Computed values

BaCaPd2Ga2 in P-3m1; r2SCAN; quadrupole coupling size (Ca): 0.349 MHz; highest NQR line (Ca): 0.075 MHz; field gradient Vzz (Pd): 6.86 ×10²¹ V/m²; field gradient's asymmetry (Pd): 0.00; quadrupole coupling size (Pd): 110 MHz; highest NQR line (Pd): 32.9 MHz
Ba2LaNbO6 in P2_1/c; r2SCAN; quadrupole coupling size (La): 24.1 MHz; highest NQR line (La): 4.92 MHz; field gradient Vzz (Nb): -0.83 ×10²¹ V/m²; field gradient's asymmetry (Nb): 0.98; quadrupole coupling size (Nb): 6.38 MHz; highest NQR line (Nb): 0.977 MHz
DyNiGe in Pnma; r2SCAN; quadrupole coupling size (Ge): 30.9 MHz; highest NQR line (Ge): 5.12 MHz
Ca2MgZn4Si3 in P-4m2; r2SCAN; quadrupole coupling size (Mg): 7.34 MHz; highest NQR line (Mg): 2.20 MHz
Li2EuGeSe2S2 in C2; r2SCAN; quadrupole coupling size (Eu): 64.0 MHz; highest NQR line (Eu): 18.2 MHz; field gradient Vzz (Ge): 1.29 ×10²¹ V/m²; field gradient's asymmetry (Ge): 0.39; quadrupole coupling size (Ge): 6.10 MHz; highest NQR line (Ge): 1.00 MHz
CuHgSI in Pna21; r2SCAN+rVV10; quadrupole coupling size (S): 16.7 MHz; highest NQR line (S): 8.52 MHz; field gradient Vzz (I): -14.2 ×10²¹ V/m²; field gradient's asymmetry (I): 0.83; quadrupole coupling size (I): 236 MHz; highest NQR line (I): 64.3 MHz
Cs3NaMo2S8 in P-3m1; r2SCAN+rVV10; quadrupole coupling size (Mo): 1.13 MHz; highest NQR line (Mo): 0.338 MHz
NbNiRhGa in I-4m2; r2SCAN; quadrupole coupling size (Ga): 20.6 MHz; highest NQR line (Ga): 10.3 MHz
Th2RuSe in R-3m; r2SCAN+rVV10; quadrupole coupling size (Ru): 81.5 MHz; highest NQR line (Ru): 24.4 MHz; field gradient Vzz (Se): 1.00 ×10²¹ V/m²; field gradient's asymmetry (Se): 0.00
La3AlCrS7 in P6_3; r2SCAN; quadrupole coupling size (Al): 1.78 MHz; highest NQR line (Al): 0.534 MHz; field gradient Vzz (Cr): 0.85 ×10²¹ V/m²; field gradient's asymmetry (Cr): 0.00; quadrupole coupling size (Cr): 3.07 MHz; highest NQR line (Cr): 1.54 MHz
BiTiS3 in Pnma; r2SCAN+rVV10; quadrupole coupling size (Ti): 27.3 MHz; highest NQR line (Ti): 5.84 MHz
In2PaBr4Cl2 in C2/m; r2SCAN+rVV10; quadrupole coupling size (Br): 40.8 MHz; highest NQR line (Br): 20.9 MHz; field gradient Vzz (Cl): 3.97 ×10²¹ V/m²; field gradient's asymmetry (Cl): 0.67; quadrupole coupling size (Cl): 7.85 MHz; highest NQR line (Cl): 4.21 MHz
Bi2ZnCrO6 in Cm; r2SCAN+U; quadrupole coupling size (Zn): 10.1 MHz; highest NQR line (Zn): 2.79 MHz; field gradient Vzz (Cr): -7.38 ×10²¹ V/m²; field gradient's asymmetry (Cr): 0.48; quadrupole coupling size (Cr): 26.8 MHz; highest NQR line (Cr): 13.9 MHz
EuCuScSeS2 in Cmcm; r2SCAN; quadrupole coupling size (Cu): 10.0 MHz; highest NQR line (Cu): 5.23 MHz; field gradient Vzz (Sc): 1.04 ×10²¹ V/m²; field gradient's asymmetry (Sc): 0.56; quadrupole coupling size (Sc): 5.54 MHz; highest NQR line (Sc): 1.15 MHz
C6H5CuOS in P212121; r2SCAN+rVV10; quadrupole coupling size (O): 9.16 MHz; highest NQR line (O): 2.43 MHz; field gradient Vzz (S): 16.1 ×10²¹ V/m²; field gradient's asymmetry (S): 0.17; quadrupole coupling size (S): 27.1 MHz; highest NQR line (S): 13.6 MHz
La8Cu2In in C2/m; r2SCAN; quadrupole coupling size (In): 107 MHz; highest NQR line (In): 17.9 MHz